r²SCAN+rVV10 run on Se4SnTa (P-3m1, No. 164), neutral Se-on-Sn antisite defect, 24-atom supercell, referenced to the pure elements (remark: doubtful: it includes the strain energy of another functional's geometry) finished: formation energy E_f = 1.74 eV
rev-vdW-DF2 run on BiGeSbTe4 (R3m, No. 160), neutral Te vacancy (next to 3 Ge and 3 Sb), 28-atom supercell, referenced to the pure elements finished: formation energy E_f = 1.74 eV
PBEsol run on AlGaN3Sc (P3m1, No. 156), neutral Ga vacancy, 24-atom supercell, referenced to the pure elements (remark: doubtful: it includes the strain energy of another functional's geometry) finished: formation energy E_f = 5.82 eV
PET-OMAD-S (machine-learned potential) run on Mo3ReS6Se2 (Cm, No. 8), neutral Mo vacancy (site 2 of 3), 24-atom supercell, referenced to the pure elements (remark: doubtful: it includes the strain energy of another functional's geometry) finished: formation energy E_f = 5.74 eV